- amorphous InGaZnO4 (cooled at 3 K/ps), O atom (bonded to 2 In and 3 Zn; to 2 In and 2 Zn without the defect; 2.66 Å from the defect) at an O vacancy holding one H (charge -1; as H on metal; the missing O was bonded to 1 In, 1 Ga and 2 Zn; nearest metals Zn at 1.6 Å, Zn at 1.9 Å, Ga at 2.2 Å, In at 2.6 Å and Ga at 3.0 Å): LAK on r2SCAN geometries (remark: such values missed their lab check; a learned potential made the glass; metals trap two of the electrons, and in HSE06 such forms are almost never as stable as charge +1; the sign means little, as η is near 1) ¹⁷O quadrupolar coupling constant C_Q -1.39 MHz